Calculated properties

crystal & symmetry & case & theory & S at carrier concentration 1e+18 cm⁻³ and T = 600 K [uV/K] & S at carrier concentration 1e+19 cm⁻³ and T = 600 K [uV/K] & S at carrier concentration 1e+20 cm⁻³ and T = 600 K [uV/K] & S at carrier concentration 1e+21 cm⁻³ and T = 600 K [uV/K] \\
\hline
Li4UO5 & I4/m & holes & r²SCAN+SOC & 749 & 552 & 357 & 186 \\